First-principles data

We ran DD-PBE0 on one N atom replacing one O atom in a-InGaZnO$_{4}$ cooled at a rate of 3 K ps⁻¹ (remark: a learned potential made the glass; not checked against measurements, and a related check on crystals missed) and found that its standard deviation over sites of the reaction energy for filling the O vacancy from ½N$_{2}$ (charge 0 when empty, -1 when filled, Fermi level at the CBM) is 0.51 eV and its standard deviation over sites of the reaction energy for filling the O vacancy from ½N$_{2}$ (charge +2 when empty, -1 when filled, Fermi level at the CBM) is 1.10 eV.